Simulation summary

| Crystal | Space group | Case | Method | Remark | Result |
|---|---|---|---|---|---|
| normal spinel nickel aluminum oxide | - | point defect Sb_Ni, sublattice concentration 1/4 | RPBE | - | density of electronic states g(E) within roughly 0.4 eV on either side of the Fermi level 0.276 states/eV per atom; spin polarization near the Fermi level -99.17 %; total spin magnetic moment of the cell 4.999 μ_B; highest spin magnetic moment among all atomic sites 1.468 μ_B |
| TaW2MoSe8 | Pmm2 | - | GGA-PBE | - | density of electronic states g(E) within roughly 0.4 eV on either side of the Fermi level 0.255 states/eV per atom |
| δ-tungsten mononitride | P-6m2 | point defect V_N[0], 36-atom simulation cell | GGA-PBEsol | - | density of electronic states g(E) within roughly 0.4 eV on either side of the Fermi level 0.459 states/eV per atom |
| HfZrCN | R3m | point defect Hf_i[0], 28-atom simulation cell | GGA-PBE | - | density of electronic states g(E) within roughly 0.4 eV on either side of the Fermi level 0.264 states/eV per atom |
| Li2Si | R-3m | point defect V_Li[0] (13-fold site), 24-atom simulation cell | GGA-PBE | - | density of electronic states g(E) within roughly 0.4 eV on either side of the Fermi level 0.186 states/eV per atom |
| hexagonal close-packed platinum (10-10) | - | thickness t = 4.8 Å | GGA-PBE | - | density of electronic states g(E) within roughly 0.4 eV on either side of the Fermi level 1.620 states/eV per atom |
| InMn2AlGe2 | P4mm | - | WC | - | density of electronic states g(E) within roughly 0.4 eV on either side of the Fermi level 0.541 states/eV per atom; spin polarization near the Fermi level -7.13 %; highest spin magnetic moment among all atomic sites 2.067 μ_B |
| C11b niobium disilicide | I4/mmm | point defect V_Nb[0], 27-atom simulation cell | GGA-PBEsol | - | density of electronic states g(E) within roughly 0.4 eV on either side of the Fermi level 0.450 states/eV per atom |
| Li2AgP | P6_3/mmc | - | GGA-PBEsol | - | density of electronic states g(E) within roughly 0.4 eV on either side of the Fermi level 0.068 states/eV per atom |
| MgCu4Sn | F-43m | - | GGA-PBE | - | density of electronic states g(E) within roughly 0.4 eV on either side of the Fermi level 0.158 states/eV per atom |
| Au5Sb | R32 | point defect Si_Sb, sublattice concentration 1/4 | GGA-PBEsol | doubtful | density of electronic states g(E) within roughly 0.4 eV on either side of the Fermi level 0.288 states/eV per atom |
| Sc2Al3Ga | R-3m | - | DFT-LDA | - | density of electronic states g(E) within roughly 0.4 eV on either side of the Fermi level 0.536 states/eV per atom |
| NbGe2 | P3212 | - | GGA-PBEsol | - | density of electronic states g(E) within roughly 0.4 eV on either side of the Fermi level 0.354 states/eV per atom |
| IrIn2 | Fddd | - | GGA-PBEsol | - | density of electronic states g(E) within roughly 0.4 eV on either side of the Fermi level 0.547 states/eV per atom |
| Ti2Mo2C3 | R3m | - | GGA-PBEsol | - | density of electronic states g(E) within roughly 0.4 eV on either side of the Fermi level 0.503 states/eV per atom |
| SnPtS2TeSe | Pm | - | r2SCAN+rVV10 | - | density of electronic states g(E) within roughly 0.4 eV on either side of the Fermi level 0.196 states/eV per atom |